Simulation summary

Compound  Space group  Case  Method  Remark  Result
reaction Al(EtCp)(CH3)2* → Al(CH3)2* + (EtCp)* on Al/Co-terminated CoAl(110)  -  -  optB88-vdW//rev-vdW-DF2  the same calculation in rev-vdW-DF2 missed its lab check; an adsorbate's ring lies on the surface, and has nearly left its metal; only an estimate, as no saddle converged  ETS − EIS, with the adsorbed reactant as initial state 0.23 eV
GaN(0001), with three Cl for every four top Ga atoms  -  one impact of a neutral 35 eV Ar atom, incident along the normal, on a line that passes 1.42 Å from Cl 1.8 Å above the top and 0.16 Å from Ga 0.1 Å below the top, slab at 0 K  r2SCAN meta-GGA  not checked against measurements; one trajectory, not a mean  E(relaxed slab) + E(departed species at rest) − E(initial slab) − E(free projectile) 3.54 eV
fluorinated monoclinic ZrO2(-111), with 18.0 F per nm²  -  reaction Zr(C2H5)2* + F* + C2H6(g) → Zr(C2H5)3* + HF(g) at a top Zr atom (originally bonded to 6 F; already out on the surface, 6.4 Å from its lattice site), in a rebuilt form of the surface, 1.33 nm² cell  RPBE//r2SCAN+rVV10  not checked against measurements; the last uptake includes an O atom's return to its site; the surface has many rebuilt forms, and lower ones may exist; the surface is metastable, as it has a lower form  reaction energy of the ligand's uptake 2.07 eV
wurtzite ZnO  P6₃mc  Ag–In complex (Ag_Zn–In_Zn), charge +1, spin 1/2, about C1 symmetry, nucleus: O with 3 Zn at 1.97 to 1.98 Å and 1 Ag at 2.19 Å, 2.19 Å from the atom with the most spin  PBEsol on HSE06 geometries  -  isotropic part of the ¹⁷O hyperfine tensor -30.9 MHz; ¹⁷O dipolar hyperfine coupling T (A∥ = a_iso + 2T) -23.7 MHz; ¹⁷O quadrupolar coupling constant CQ -2.32 MHz; integrated spin magnetization in the atom's Voronoi volume 0.150 electrons
H-terminated Ge(110) except at the reaction site  -  reaction SiCl3* + H* → SiCl2* + HCl(g) (elimination from an adsorbed fragment; the group's Cl leaves with the other site's H) at two bonded surface atoms (Ge-SiCl3 and Ge-H), 1.36 nm² slab cell  HSE06-D3(BJ)//r2SCAN+rVV10  not checked against measurements; a state with two lone dangling bonds may have a lower, spin-polarized form  activation energy 2.54 eV; overall kinetic barrier for reaction and desorption (largest cumulative climb between any state and a later one) 2.54 eV
4H-SiC  P6₃mc  Mg–C complex (Mg_Si–Cᵢ), Si site with quasi-cubic stacking, spin magnetic moments of 1 μB in the +1 charge state and 0 μB in the 0 charge state, with the +1 state in a metastable atomic configuration  DD-r2SCAN  such values missed their lab check  Franck–Condon shift dFC in charge state +1, from the geometry of charge state 0 0.31 eV; mean number of phonons emitted (Huang–Rhys factor) on relaxing in charge state +1 from the charge 0 geometry 4.7; effective phonon frequency ħΩ for charge state +1 in the +1/0 configuration coordinate diagram 55 meV; Franck–Condon shift dFC in charge state 0, from the geometry of charge state +1 0.40 eV; mean number of phonons emitted (Huang–Rhys factor) on relaxing in charge state 0 from the charge +1 geometry 5.7; effective phonon frequency ħΩ for charge state 0 in the +1/0 configuration coordinate diagram 63 meV
the aqueous cleavage of the Mo-O bond of MoO2(OH)-OMoO2OH (a cluster model of MoO3) by HF  -  no further explicit waters, etchant at 1 mol/L, a path on which the metal first binds the new group  r2SCAN-D4/SMD//B3LYP-D4  this method missed its lab check; the metal has fewer neighbors than in many solids, so may react far more easily than its film; the metal may hold too few waters; ωB97M-V's barriers on metals are below measured ones; forms with a further bridge, which can be much lower, were left out  Gibbs free energy of activation ΔG‡ at 25 °C for the greatest climb from the reactants or any previously reached minimum 35.5 kJ mol⁻¹; log10 of the Eyring rate constant per bond (s⁻¹) at 25 °C and 1 M etchant 6.6
wurtzite BeO  P6₃mc  F–Li complex (F_O–Li_Be), lowest-energy configuration for each charge state  HSE06 hybrid DFT  not checked against measurements  relaxation volume of the defect with charge 0 5.2 Å3; slope of the defect formation energy versus biaxial strain in the (001) plane (tensile positive) for charge state 0 -128 meV/%; minimum ∂E_form/∂ε over orientations, uniaxial tension along [100] with lateral relaxation, charge state 0 -54 meV/%; strain sensitivity of the defect formation energy under [100] uniaxial tensile stress, signed maximum over orientations (q = 0) -45 meV/%
amorphous Ga-Zn oxide (Ga:Zn = 5:1)  -  O atom (of those within 4 Å) whose 1s level changes most at an O vacancy (charge 0)  r2SCAN with half a core hole  such values missed their lab check; a learned potential made the glass; some sites include a lasting rearrangement of the glass  per-atom defect-induced shift of the O K-edge centroid, averaged over the 7 O sites coordinated by 3 Ga -0.13 eV; average shift in the center of gravity of the O K-edge absorption relative to the same atom without the defect (3 sites with 3 Ga and 1 Zn nearest neighbors) -0.16 eV
conversion of adsorbed HCOOH to adsorbed COOH plus adsorbed hydrogen on Ru(0001) covered beforehand by 1.3 DMBD per nm²  -  1.59 nm² cell, dmbd: 2,3-dimethylbutadiene  r2SCAN+rVV10//rev-vdW-DF2  the same calculation in rev-vdW-DF2 missed its lab check on clean surfaces' barriers  ETS − EIS, with the adsorbed reactant as initial state 0.12 eV; reverse activation energy relative to the separately adsorbed products 1.22 eV
α-cristobalite SiO2(101) with 4.9 single silanols per nm²  -  band of the skeletal bend at CH bonded to two C and Hf (the lower in wavenumber of 2 such; 4 modes per cell) at the reacting site after the step O-H* + HfCp2Cl2 → O-Hf(C5H5)2Cl* + HCl, 1.6 nm² cell  DFT (PBEsol)  not checked against measurements; the product may have lower forms; rough, from few k-points  infrared intensity per cell, sum of the two in-plane polarizations 29 km/mol
gaseous SnHI2  -  name: hydridodiiodotin  binary-encounter-Bethe (BEB) theory on G0W0 levels//ωB97X-D3(BJ)  not checked against measurements  ionization rate constant Kiz for Maxwellian electrons at Te = 2 eV 1e-15 m³/s; ionization rate constant Kiz for Maxwellian electrons at Te = 3 eV 7e-15 m³/s; ionization rate constant Kiz for Maxwellian electrons at Te = 5 eV 3.7e-14 m³/s; ionization rate constant Kiz for Maxwellian electrons at Te = 10 eV 1.5e-13 m³/s
amorphous In-Zn-O with In:Zn = 1:2  -  O atom (neighbours Zn at 1.99 Å (which has 3 O), Zn at 2.01 Å (4 O), In at 2.14 Å (5 O), In at 2.19 Å (6 O); 3.48 Å from the defect) at an O vacancy (charge +2; the missing O was bonded to 2 In and 1 Zn; nearest metals In at 2.1 Å, Zn at 2.2 Å, In at 2.3 Å, Zn at 2.6 Å and Zn at 3.2 Å)  LAK ΔSCF on r2SCAN geometries  not checked against measurements; a learned potential made the glass; without the cell's charged background, about 0.2 eV higher per unit of positive charge  O 1s core-level binding energy shift relative to the O average in the defect-free film 0.38 eV
gas-phase oxidative addition of CH₃OH to Ir(Me-amd)(CO) to give IrH(Me-amd)(CH₃O)(CO)  -  Me-amd: N,N'-dimethylacetamidinate  PBE0-D3(BJ)//ωB97X-D3(BJ)  the same calculation in ωB97M-V missed its lab check on activation energies  enthalpy barrier at 298 K with respect to the free reactants on the singlet potential energy surface -51.3 kJ mol⁻¹
SiCl₄* → SiCl₃* + Cl* on δ-Ni₂Si(100) (b < a < c), Ni-terminated, 7.6 O nm⁻² precoverage  -  simulation cell of 1.05 nm² in the surface plane  optB88-vdW//rev-vdW-DF2  the same calculation in rev-vdW-DF2 missed its lab check on clean surfaces' barriers; the layer has a lower arrangement that the search missed; the surface itself rearranges; counts from the reactant's rearranged layer; may include a further rebuilding of the surface; any barrier to entering the layer is left out  apparent activation barrier, referenced to the gas-phase reactant -0.08 eV
hexagonal Os  P6₃/mmc  pure shear stress on the (0001) plane in the [21̄1̄0] direction  r2SCAN meta-GGA  past the first instability in r2SCAN  minimum phonon frequency over q-points commensurate with a small supercell at a shear strain of 10.5% (excluding acoustic modes at Γ, imaginary given as negative) -2.29 THz; minimum phonon frequency over q-points commensurate with a small supercell at a shear strain of 14% (excluding acoustic modes at Γ, imaginary given as negative) -3.69 THz
amorphous In-Ga oxide (In:Ga = 3:1)  -  In atom (bonded to 4 O; 2.73 Å from the defect) at an O vacancy holding two H (charge +2; as one H on metal and a hydroxyl; the missing O was bonded to 3 In and 1 Ga; nearest metals Ga at 2.0 Å, In at 2.1 Å, In at 2.2 Å, In at 2.4 Å and In at 3.6 Å)  LAK on r2SCAN geometries  such values missed their lab check, which had only other elements; a learned potential made the glass  C_Q(¹¹⁵In) 191 MHz
amorphous phase of In-Ga-Zn-O with 2:1:3 cation stoichiometry  -  O atom (bonded to 3 In and 2 Zn; to 3 In and 1 Zn without the defect; 2.75 Å from the defect) at an O vacancy (charge 0; the missing O was bonded to 2 In and 2 Zn; nearest metals Zn at 1.4 Å, In at 1.8 Å, Zn at 1.9 Å, In at 2.5 Å and In at 3.5 Å)  r2SCAN meta-GGA  not checked against measurements; a learned potential made the glass; with the core hole its sign may differ  ΔEB(O 1s, initial state) with respect to the pristine-film O average -0.07 eV; initial-state O 1s core-level shift (CLS) from the same atom's binding energy in the pristine structure 0.09 eV
bare Rh(111)  -  band of the rock of CH3 bonded to Al and Rh (the higher in wavenumber of 2 such; one mode per cell) at the reacting site before the step Cl* + AlMe2* → AlMe2Cl (earlier: AlMe2Cl monomer dissociates at its bond to Cl), 1.0 nm² cell  rev-vdW-DF2  not checked against measurements  out-of-plane IR intensity per cell 0.0 km/mol
C  Fd-3m  Ge on C's site next to a vacancy of C, charge 0, spin 1, about D3d symmetry, nucleus: C with 4 C at 1.51 to 1.56 Å, 1.51 Å from the atom with the most spin, mean of 12 alike  HSE06 hybrid DFT  -  smallest-magnitude principal value of the ¹³C hyperfine tensor -2.11 MHz; intermediate-magnitude principal value of the ¹³C hyperfine tensor -4.13 MHz; largest-magnitude principal component of the carbon-13 HFC tensor -4.94 MHz; core-polarization contribution to the ¹³C isotropic hyperfine coupling constant -0.42 MHz
wurtzite BeO doped with 25% Zn on the cation sites  -  zero pressure, one Be₃₆Zn₁₂O₄₈ SQS, single-domain state  r2SCAN+rVV10  not checked against measurements  e33 0.61 C m⁻²; e31 -0.35 C m⁻²; e15 -0.19 C m⁻²; effective piezoelectric stress coefficient e31,f of a clamped film -0.53 C m⁻²
(101̄0)-oriented AlN surface, otherwise free of adsorbates  -  reaction GaCl2* + H* → GaCl* + HCl(g) (elimination from an adsorbed fragment; the group's Cl leaves with the other site's H) at two bonded surface atoms (Al-H and N-GaCl2), periodic cell with a 1.23 nm² cross section  HSE06-D3(BJ)//r2SCAN+rVV10  its k-points omit Γ, so the gap may be too wide; the surface rearranged as it relaxed  computed pre-reaction bandgap of the thin slab with surface states included 3.73 eV; vacuum-referenced highest occupied level of the unreacted slab -6.31 eV; lowest unoccupied eigenvalue of the slab prior to the step (E_vac = 0) -2.59 eV; computed electronic gap of the thin slab model with its surface states following the reaction and release of any volatile product 3.58 eV; highest occupied orbital energy E_HOMO of the reacted slab (vacuum level at zero, any gaseous product desorbed) -6.27 eV; vacuum-referenced LUMO level of the slab after the step and desorption of any gaseous product -2.68 eV
gaseous RuH4  -  name: ruthenium tetrahydride  binary-encounter-Bethe (BEB) theory on G0W0 levels//ωB97X-D3(BJ)  not checked against measurements  total electron impact ionisation cross-section at 10 eV 0.276 Å²; total electron impact ionisation cross-section at 12 eV 0.881 Å²; total electron impact ionisation cross-section at 15 eV 2.45 Å²; total electron impact ionisation cross-section at 20 eV 4.64 Å²; total electron impact ionisation cross-section at 30 eV 7.15 Å²; total electron impact ionisation cross-section at 50 eV 8.78 Å²
adsorbed Ta monomer on compressively strained W(110) (1.5%, biaxial)  -  -  DFT (PBEsol)  the same calculation in r2SCAN+rVV10 missed its lab check on metal adatoms  atomic adsorption energy with respect to the isolated atom (negative means binding) -7.916 eV
F-terminated m-HfO₂(1̄11) (18.3 F nm⁻²)  -  surface Hf atom (bonded to 3 O and 4 F, and to F of the adsorbate; 2.0 Å below the adsorbate-free surface's top heavy atom) beside reacted SF4 (split into F3S (with no bond to the surface) and F (on Hf)), adsorption density 0.76 nm⁻²  r2SCAN ΔSCF on r2SCAN+rVV10 geometries  its lab check passed, but had no case like this; the surface is metastable, as it has a lower form; other products may be lower; less sure for a transition metal in a compound  ΔBE(Hf 4f7/2) vs. the substrate peak 1.05 eV; Hf 4f7/2 CLS in the initial-state approximation, relative to the substrate peak 0.75 eV; final-state contribution to the Hf 4f7/2 core-level shift relative to the substrate peak 0.30 eV
Mg,W-codoped polar orthorhombic HfO₂ (Pca2₁) with 6.25% Mg and 6.25% W on the cation sites  -  fully relaxed Hf₂₈Mg₂W₂O₆₄ supercell, one special quasi-random structure  r2SCAN meta-GGA  -  orientationally averaged static dielectric constant, clamped cell 22.8; static k value along the long a-axis at fixed strain 19.8; constant-strain static dielectric constant, b-axis component 24.9; ε33^S (static, polar axis c) 23.9
ZrSSe(S-Zr-Se)/PtSe₂ in AbC AbC stacking, ZrSSe on top and its atoms listed from the bottom  -  registry given bottom first, anions in caps, strained to a shared lattice constant a  DFT-LDA  not checked against measurements  vdW gap d_vdW (atomic plane to atomic plane) 2.709 Å; electrostatic potential step Δφ across the slab (vacuum above minus below) -24.5 mV; interlayer shear mode of rigid layers 21.3 1/cm; out-of-plane rigid-layer mode frequency 35.3 1/cm
amorphous In-Ga-Zn oxide (In:Ga:Zn = 1:4:1)  -  defect-free  r2SCAN ΔSCF  such values missed their lab check; a learned potential made the glass  change in the mean O 1s − In 3d binding-energy difference relative to crystalline In₂O₃, highest of 8 quenched samples 0.31 eV; 1 × standard deviation of the change in the average binding-energy difference, O 1s minus In 3d, over 8 melt-quenched models 0.06 eV; ΔΔE_B(O 1s − Zn 2p), atom-averaged, relative to crystalline ZnO, mean over 8 quenched samples -0.18 eV; shift in mean EB(O 1s) − EB(Zn 2p) with respect to crystalline ZnO, lowest of 8 quenched samples -0.33 eV; change in the mean O 1s − Zn 2p binding-energy difference relative to crystalline ZnO, highest of 8 quenched samples -0.03 eV; 1 × standard deviation of the change in the average binding-energy difference, O 1s minus Zn 2p, over 8 melt-quenched models 0.1 eV
Si-terminated HfSi(210) slab with SiHF adsorbed (bulk axes b < c < a)  -  -  RPBE//rev-vdW-DF2  the same calculation in rev-vdW-DF2 missed its lab check  formation energy referenced to gas-phase HF, SiH₄ and H₂ -1.14 eV
HfS2 (P-3m1) with Nb on 4.17% of the Hf sites (6.2×10²⁰ cm⁻³)  -  bulk layered crystal, periodic array of neutral dopants, at the undoped r2SCAN+rVV10 lattice, site symmetry 2/m, no spin-orbit coupling  r2SCAN on r2SCAN+rVV10 geometries  not checked against measurements; another form is close in energy, and other methods may prefer it  computed mean energy of the lowest majority-spin Nb d gap level relative to the VBM 0.77 eV; computed bottom of the lowest majority-spin Nb d level in the gap (above the valence band edge) 0.71 eV; computed top of the lowest Nb d in-gap level, majority spin, above the VBM 0.81 eV; lowest majority-spin Nb-d gap level occupancy 100 %; share on Nb of the lowest majority-spin Nb d level in the gap 59 %
amorphous phase of In-Ga-Zn-O with 3:1:2 cation stoichiometry  -  Ga atom (neighbours O at 1.94, 1.95, 1.99 and 2.01 Å; H at 1.65 Å; nearest metal Ga at 2.97 Å; 1.65 Å from the defect) at an O vacancy holding one H (charge 0; as H on metal; the missing O was bonded to 2 In and 1 Ga; nearest metals Ga at 1.8 Å, In at 2.4 Å, In at 2.5 Å, Ga at 3.1 Å and Zn at 3.2 Å)  r2SCAN meta-GGA  a learned potential made the glass; it may ionize in a larger cell; this form is never the stable one in HSE06  integrated s spin density within the atom's PAW sphere 0.012 electrons; p-electron spin moment of the atom within its PAW sphere 0.020 electrons; d spin density integrated over the atom's PAW sphere 0.005 electrons
Si–Si cleavage through H₃PO₄-assisted water attack on Si(SiH₃)₂F-SiH₃ (a molecular model of silicon) in aqueous solution  -  associative pathway, 3 additional explicit waters, etchant concentration 1 mol/L  ωB97M-V/SMD//B3LYP-D4  this method missed its lab check  electronic energy of the entrance-channel complex relative to the separated-reactant asymptote -43.8 kJ mol⁻¹; electronic energy ΔE of transition state 1 (2 hydrogen transfers and Si–O bond formation) referenced to the free reactants 30.0 kJ mol⁻¹; electronic energy of adduct IM1 with respect to the separated reactants 13.8 kJ mol⁻¹; TS2 electronic energy referenced to the free reactants (Si-Si bond-breaking step) 61.9 kJ mol⁻¹; electronic energy change from the isolated reactants to the second intermediate (bond cleaved, center bearing a new group) 56.6 kJ mol⁻¹; TS3 electronic energy relative to the sum of the isolated reactant energies (2-fold H transfer) 62.5 kJ mol⁻¹